Calculated properties

Crystal & Case & Functional & Remark & Result & expt. \\
\hline
1L-MoS$_{2}$ supported on NiSi$_{2}$(111) & - & r2SCAN+rVV10 with HSE06 band edges & this method failed a lab check: a barrier's change between two contacts, against spectra & electron injection barrier 0.531 eV; hole injection barrier 1.547 eV & - \\
layered boron nitride-structured BN(0001)–TiAl(101) interface & - & r2SCAN+rVV10 with HSE06 band edges & - & electron injection barrier 3.14 eV & - \\
Zn$_{0.6875}$Mg$_{0.3125}$S$_{0.625}$Te$_{0.375}$/ZnSe on GaAs(001) & - & HSE06 + spin-orbit coupling & - & conduction band discontinuity ΔE$_{c}$ (positive if higher in the second layer) -0.271 eV; valence band discontinuity ΔE$_{v}$ (positive if higher in the first layer) 0.435 eV; calculated E$_{g}$(first layer) 2.154 eV; calculated E$_{g}$(second layer) 2.318 eV & - \\
PbTc/ZrO$_{2}$ gate stack & - & r2SCAN with HSE06 band edges & a learned potential made the glass; doubtful & hole injection barrier 3.839 eV & - \\
Fm-3m HfO2(110), distorted by relaxation, on Pm-3m FeCo(110) & - & r2SCAN+rVV10 & an idealized interface; this method failed its lab check & ion-relaxed inverse interfacial capacitance C$_{i}$⁻¹ 0.4 m²/F; interface contribution to EOT (relaxed ions) 0.1 Å & - \\
Bi in place of Si at the interface of C49-TiSi2(021) on Si(110) & 0.6×10¹⁴ per cm² & r²SCAN & an idealized interface; this method failed its lab check & change in the conduction-band Schottky barrier with dopant segregation (doped − undoped) -0.06 eV & - \\
PtSb(10$\bar{1}$0)/KHoS$_{2}$(10$\bar{1}$4) & - & r2SCAN+rVV10 & this method failed a lab check: work of separation & separation work 0.42 J m⁻² & - \\
Si(110)/cubic ZnS(110) heterointerface & - & r2SCAN+rVV10 & - & valence band discontinuity ΔE$_{v}$ (positive if higher in the film) 1.48 eV & the interface of Si with ZnS: valence band offset = 0.7 eV (in size, (111) face) \\